First-principles data

formula & space group & theory & result \\
\hline
C10H10Br2O2 & Cc & r²SCAN+rVV10 shifted to the HSE06 gap & zero-frequency electronic refractive index 1.85; high-frequency dielectric constant ε∞ 3.41; 589 nm refractive index 1.94; long-wavelength Δn 0.537; birefringence at a wavelength of 589 nm 0.680; direct absorption edge (α = 1 μm⁻¹) 2.72 eV \\
Be2MgBaCl8 & R-3 & r²SCAN shifted to the HSE06 gap & zero-frequency electronic refractive index 1.76; high-frequency dielectric constant ε∞ 3.08; 589 nm refractive index 1.78; long-wavelength Δn 0.007; birefringence at a wavelength of 589 nm 0.008; Abbe value 51 \\
VPuInCl6 & P-31c & r²SCAN+U+rVV10 shifted to the HSE06 gap & zero-frequency electronic refractive index 1.84; high-frequency dielectric constant ε∞ 3.38; 589 nm refractive index 1.90; long-wavelength Δn 0.044; birefringence at a wavelength of 589 nm 0.074; direct absorption edge (α = 1 μm⁻¹) 2.74 eV \\
Al5Bi3S12 & Ia-3d & r²SCAN shifted to the HSE06 gap & zero-frequency electronic refractive index 2.82; high-frequency dielectric constant ε∞ 7.94; 589 nm refractive index 3.08; Abbe value 8.5; direct absorption edge (α = 1 μm⁻¹) 2.98 eV; calculated absorption onset energy minus bandgap 0.17 eV \\
PuRhPbO6 & P-31c & r²SCAN shifted to the HSE06 gap & zero-frequency electronic refractive index 2.87; high-frequency dielectric constant ε∞ 8.24; 589 nm refractive index 3.11; long-wavelength Δn 0.388; birefringence at a wavelength of 589 nm 0.341; direct absorption edge (α = 1 μm⁻¹) 1.70 eV \\
Mg3ReN4 & Pmn21 & r²SCAN shifted to the HSE06 gap & zero-frequency electronic refractive index 3.21; high-frequency dielectric constant ε∞ 10.3; 589 nm refractive index 1.63; long-wavelength Δn 0.275; birefringence at a wavelength of 589 nm 0.571; direct absorption edge (α = 1 μm⁻¹) 1.08 eV \\
Sr2GaTaO6 & C2/m & r²SCAN shifted to the HSE06 gap & zero-frequency electronic refractive index 1.99; high-frequency dielectric constant ε∞ 3.96; 589 nm refractive index 2.03; long-wavelength Δn 0.007; birefringence at a wavelength of 589 nm 0.008; Abbe value 41 \\
C14H14Br4O5 & P-1 & r²SCAN+rVV10 shifted to the HSE06 gap & zero-frequency electronic refractive index 1.80; high-frequency dielectric constant ε∞ 3.24; 589 nm refractive index 1.84; long-wavelength Δn 0.359; birefringence at a wavelength of 589 nm 0.401; Abbe value 24 \\
C2H5NO & R3c & r²SCAN+rVV10 shifted to the HSE06 gap & zero-frequency electronic refractive index 1.54; high-frequency dielectric constant ε∞ 2.38; 589 nm refractive index 1.56; long-wavelength Δn 0.076; birefringence at a wavelength of 589 nm 0.080; Abbe value 56 \\
K7O2ICl2 & I4/mmm & r²SCAN+rVV10 shifted to the HSE06 gap & zero-frequency electronic refractive index 1.63; high-frequency dielectric constant ε∞ 2.64; 589 nm refractive index 1.70; long-wavelength Δn 0.016; birefringence at a wavelength of 589 nm 0.002; direct absorption edge (α = 1 μm⁻¹) 2.34 eV \\
Ag2CsF6 & R-3 & r²SCAN shifted to the HSE06 gap & zero-frequency electronic refractive index 2.43; high-frequency dielectric constant ε∞ 5.92; 589 nm refractive index 0.71; long-wavelength Δn 0.905; birefringence at a wavelength of 589 nm 1.148; direct absorption edge (α = 1 μm⁻¹) 1.29 eV \\
C6H12F6N2OSi & P2_1 & r²SCAN+rVV10 shifted to the HSE06 gap & zero-frequency electronic refractive index 1.58; high-frequency dielectric constant ε∞ 2.48; 589 nm refractive index 1.60; long-wavelength Δn 0.153; birefringence at a wavelength of 589 nm 0.168; Abbe value 36 \\